DFT results

chromium(II) phosphide (#127) by TM -> net magnetization 0.59 μB per atom